Computed values

formula  symmetry  system  expt.  functional  remark  result
InGaAl2O6  Cm  +1% biaxial strain in the (001) plane  -  GLLB-SC  doubtful  hole mass (harmonic mean over directions) 1.301 m_e
Zr6TiGeO16  No. 5  -3.6% biaxial strain parallel to (001)  -  r2SCAN  -  hole mass (harmonic mean over directions) 2.063 m_e; mean in-plane stress, positive in tension -10.21 GPa
SrPbPI  R3m  -  -  optB88-vdW  -  hole mass (harmonic mean over directions) 0.817 m_e
K2Ca2Cl5Br  No. 65  -  -  LDA (VWN)  doubtful  hole mass (harmonic mean over directions) 1.539 m_e
Li2MnF6 (lithium hexafluoromanganate(IV))  No. 136  -2.4% biaxial strain parallel to (001)  -  PBEsol  doubtful  hole mass (harmonic mean over directions) 6.610 m_e
CdZn5O6  No. 115  -  -  PBE  -  hole mass (harmonic mean over directions) 0.229 m_e
Na6CdBr8  Fm-3m  on the lattice of Na6CdCl8  -  LDA  doubtful  hole mass (harmonic mean over directions) 1.288 m_e
Mg2Zn3O5  No. 160  -  -  vdW-DF-cx  -  hole mass (harmonic mean over directions) 0.808 m_e
monoclinic GaAlO3  -  +0.8% uniaxial strain parallel to [100]  -  PBEsol  -  hole mass (harmonic mean over directions) 4.304 m_e; energy relative to the unstrained cell 0.344 meV/atom; uniaxial stress, positive in tension 1.291 GPa
MgZnTi2O6  No. 146  -  -  PBE  doubtful  hole mass (harmonic mean over directions) 1.968 m_e
CaMgFeH6  No. 216  -  -  r2SCAN  doubtful  hole mass (harmonic mean over directions) 8.250 m_e
cotunnite-type CaH2  Pnma  -0.8% biaxial strain in the (010) plane  -  PBE  doubtful  hole mass (harmonic mean over directions) 1.893 m_e
beta-Li3PO4  Pmn21  +2.4% uniaxial strain along [001], other dimensions held  -  PBEsol  -  hole mass (harmonic mean over directions) 3.393 m_e
HgZnS2  No. 156  at a pressure of 3 GPa  -  PBEsol  -  hole mass (harmonic mean over directions) 0.199 m_e
cubic PTO  -  at a pressure of 12 GPa  -  LDA  -  hole mass (harmonic mean over directions) 0.396 m_e
NaAgCl2  P-3m1  -2.25% biaxial strain in the (0001) plane, other dimensions held  -  PBEsol  doubtful  hole mass (harmonic mean over directions) 1.285 m_e
Ag4ClI3  No. 156  -  -  LDA  -  hole mass (harmonic mean over directions) 0.567 m_e
GaAlPSb  No. 24  under +5.4% shear between [100] and [001]  -  WC  doubtful: the gap is so narrow that the bands may be inverted  hole mass (harmonic mean over directions) 0.127 m_e
LaScTa2S8  No. 8  -  -  r2SCAN  -  hole mass (harmonic mean over directions) 3.541 m_e
Ca2Br3Cl  Pm  -1.2% uniaxial strain along [001]  -  r2SCAN  doubtful  hole mass (harmonic mean over directions) 1.460 m_e
Sc2TaNbO8  No. 3  -  -  PBEsol  doubtful  hole mass (harmonic mean over directions) 2.696 m_e
Ag4OS  No. 215  -  -  rSCAN  -  hole mass (harmonic mean over directions) 0.473 m_e
LuNaSSe  I41md  +1% uniaxial strain along [110]  -  PBE+rVV10L  -  hole mass (harmonic mean over directions) 0.515 m_e
CdZn3S2Se2  P3m1  -1.2% biaxial strain in the (0001) plane  -  LDA  -  hole mass (harmonic mean over directions) 0.256 m_e
wurtzite ZnSe  P63mc  -0.75% biaxial strain in the (0001) plane  unstrained ZnSe (zincblende, F-43m): hole mass 0.6 m_e  MS2  -  hole mass (harmonic mean over directions) 0.315 m_e; energy relative to the unstrained cell 1.201 meV/atom; mean in-plane stress, positive in tension -1.013 GPa
AlB7N8  No. 35  -2% uniaxial strain parallel to [001]  -  GFN1-xTB (tight binding)  doubtful: it relaxed to a cell whose proportions differ from the given one's by over 8%  hole mass (harmonic mean over directions) 0.984 m_e; energy relative to the unstrained cell 7.503 meV/atom; uniaxial stress, positive in tension -11.79 GPa
rhombohedral KNbO3  R3m  -  -  SCAN  doubtful  hole mass (harmonic mean over directions) 1.700 m_e
cubic perovskite BTO  -  under +3.6% shear between [001] and [110]  -  PBE  -  hole mass (harmonic mean over directions) 1.265 m_e; energy relative to the unstrained cell 6.380 meV/atom; shear stress 4.370 GPa
alpha-lead(II) fluoride  No. 62  +3.6% biaxial strain parallel to (001)  -  GLLB-SC  -  hole mass (harmonic mean over directions) 2.105 m_e
WMo3S8  No. 25  -  -  PBE+D3(BJ)  -  hole mass (harmonic mean over directions) 0.698 m_e
RbMgBi  No. 129  -  -  revTPSS  -  hole mass (harmonic mean over directions) 0.414 m_e
PbSnCl4  No. 166  -  -  LDA  -  hole mass (harmonic mean over directions) 1.544 m_e